Computed values

gaseous Mo(NH2)4 (name: tetraamidomolybdenum) was studied in binary-encounter-Bethe (BEB) theory on Hartree-Fock orbitals with an ωB97M-V threshold (remark: not checked against measurements; Hartree-Fock's electronic state may differ from DFT's), where its kiz (Maxwellian, Te = 2 eV) equals 1.5e-15 m³/s, its kiz (Maxwellian, Te = 3 eV) equals 6.9e-15 m³/s, its kiz (Maxwellian, Te = 5 eV) equals 3.1e-14 m³/s and its kiz (Maxwellian, Te = 10 eV) equals 1.3e-13 m³/s.
gaseous OSiMe3 (name: trimethylsiloxyl radical) was studied in binary-encounter-Bethe (BEB) theory on Hartree-Fock orbitals with an ωB97M-V threshold (remark: not checked against measurements), where its kiz (Maxwellian, Te = 2 eV) equals 1.4e-16 m³/s, its kiz (Maxwellian, Te = 3 eV) equals 1.5e-15 m³/s, its kiz (Maxwellian, Te = 5 eV) equals 1.2e-14 m³/s and its kiz (Maxwellian, Te = 10 eV) equals 7.6e-14 m³/s.
Within binary-encounter-Bethe (BEB) theory on Hartree-Fock orbitals with an ωB97M-V threshold, gaseous Rh(OMe)2 (name: dimethoxorhodium) (remark: not checked against measurements; Hartree-Fock's electronic state may differ from DFT's) is found to have a kiz (Maxwellian, Te = 2 eV) of 2.2e-16 m³/s, a kiz (Maxwellian, Te = 3 eV) of 1.9e-15 m³/s, a kiz (Maxwellian, Te = 5 eV) of 1.3e-14 m³/s and a kiz (Maxwellian, Te = 10 eV) of 7.7e-14 m³/s.
gaseous Rh(CO)(CNMe) (name: carbonyl(methyl isocyanide)rhodium) was studied in binary-encounter-Bethe (BEB) theory on Hartree-Fock orbitals with an ωB97M-V threshold (remark: not checked against measurements; Hartree-Fock's electronic state may differ from DFT's), where its kiz (Maxwellian, Te = 2 eV) equals 8.6e-16 m³/s, its kiz (Maxwellian, Te = 3 eV) equals 4.7e-15 m³/s, its kiz (Maxwellian, Te = 5 eV) equals 2.3e-14 m³/s and its kiz (Maxwellian, Te = 10 eV) equals 1e-13 m³/s.
gaseous tBu-dad (name: 1,4-di-tert-butyl-1,4-diazabutadiene) was studied in binary-encounter-Bethe (BEB) theory on Hartree-Fock orbitals with an ωB97M-V threshold (remark: not checked against measurements), where its kiz (Maxwellian, Te = 2 eV) equals 4.4e-16 m³/s, its kiz (Maxwellian, Te = 3 eV) equals 4e-15 m³/s, its kiz (Maxwellian, Te = 5 eV) equals 3e-14 m³/s and its kiz (Maxwellian, Te = 10 eV) equals 1.7e-13 m³/s.
Within binary-encounter-Bethe (BEB) theory on Hartree-Fock orbitals with an ωB97M-V threshold, gaseous SiCl2(NEt2) (name: dichloro(diethylamido)silicon) (remark: not checked against measurements) is found to have a kiz (Maxwellian, Te = 2 eV) of 5.5e-16 m³/s, a kiz (Maxwellian, Te = 3 eV) of 4e-15 m³/s, a kiz (Maxwellian, Te = 5 eV) of 2.6e-14 m³/s and a kiz (Maxwellian, Te = 10 eV) of 1.4e-13 m³/s.